{"formula": "Cr4C3N", "sg": "Pm-3m, #221", "xc": "GGA-PBEsol", "remark": "not the ground state", "bulk modulus K [GPa]": 287}
{"formula": "PbCaTi2O6", "sg": "P4/mmm, #123", "case": "3 GPa", "xc": "GGA-PBE", "computed energy gap [eV]": 1.91}
{"formula": "Ni2InSb", "sg": "Fm-3m, #225", "xc": "MACE-MPA-0 (machine-learned potential)", "mean atomic volume [Å³ per atom]": 16.4}
{"formula": "TaCu", "sg": "C2/m, #12", "case": "ε_biax = +2% in the (010) plane", "xc": "GGA-PBE", "density of electronic states g(E) within roughly 0.2 eV on either side of the Fermi level [states/eV per atom]": 0.750, "strain energy [meV/atom]": 7.392, "mean in-plane stress (negative in compression) [GPa]": 3.669}
{"formula": "Al3PAs2", "sg": "Imm2, #44", "case": "-1% uniaxial deformation along [010]", "xc": "GGA-PBEsol", "unit-cell parameter a [Å]": 3.968, "cell parameter along the b axis [Å]": 11.78, "c lattice constant [Å]": 5.635, "ρ_calc [g/cm³]": 3.300, "average distance from each atom to its closest neighbor [Å]": 2.397, "shortest P–neighbor distance in the first coordination shell [Å]": 2.366}
{"formula": "2H-carborundum", "sg": "P63mc, #186", "case": "ε_biax = +0.75% in the (10-10) plane", "experiment": "unstrained SiC (2H, P63mc): band gap 3.3 eV", "xc": "HSE06@PBE", "computed energy gap [eV]": 3.14}
{"formula": "Al6P2As3Sb", "sg": "Cm", "case": "+1.6% uniaxial strain along [001]", "xc": "r²SCAN", "lowest ω_opt(Γ) (< 0 if imaginary) [cm-1]": 81.74}
{"formula": "Hf2ZrTi2N5", "sg": "Imm2, #44", "case": "ε_biax = +1.6% in the (100) plane", "xc": "GGA-PBE", "mean atomic volume [Å³ per atom]": 11.3}
{"formula": "AgInPt3O8", "sg": "R3m", "xc": "MACE-MPA-0+D3(BJ) (machine-learned potential)", "bulk modulus K [GPa]": 120}
{"formula": "MgCd2ZnS4", "sg": "Pmmm, #47", "case": "9 GPa", "xc": "GGA-PBE", "unit-cell parameter a [Å]": 3.670, "cell parameter along the b axis [Å]": 5.187, "c lattice constant [Å]": 7.329, "ρ_calc [g/cm³]": 5.271, "average distance from each atom to its closest neighbor [Å]": 2.579, "shortest S–neighbor distance in the first coordination shell [Å]": 2.561}
{"formula": "β-lithium metatitanate", "sg": "C2/c, #15", "case": "+2% equibiaxial strain in (100), other strain components zero", "xc": "GGA-PBE", "computed Eg (direct) [eV]": 3.256}
{"formula": "α-PbF2", "sg": "Pnma", "experiment": "PbF2 (phase not stated): band gap 5.8 eV (300 K)", "xc": "HSE06@PBE", "computed energy gap [eV]": 5.51}
{"formula": "InGaO3", "sg": "R-3", "case": "-1.2% biaxial strain in the (0001) plane", "experiment": "unstrained InGaO3 (β-Ga2O3 type, C2/m): band gap 3.3 eV (approximate)", "xc": "revPBE+D3(BJ)", "computed energy gap [eV]": 1.98}
{"formula": "AlB3N4", "sg": "Imm2, #44", "xc": "GFN1-xTB (tight binding)", "remark": "doubtful: it relaxed to a cell whose proportions differ from the given one's by over 8%", "mean atomic volume [Å³ per atom]": 11.5}
{"formula": "Ge3Si3N8", "sg": "R-3m, #166", "xc": "GLLB-SC", "electron effective mass m* [m_0]": 0.35}
{"formula": "CuAlC2O6", "sg": "R-3, #148", "case": "ε_biax = -1.5% in the (0001) plane", "xc": "r²SCAN", "strain energy [meV/atom]": 3.896, "mean in-plane stress (negative in compression) [GPa]": -4.626}